First-principles data

TaNiSi (F4̄3m, cubic), under 15 GPa pressure by hybrid DFT (HSE06) => softest optical mode frequency at q = 0 (negative if unstable) 268.4 cm⁻¹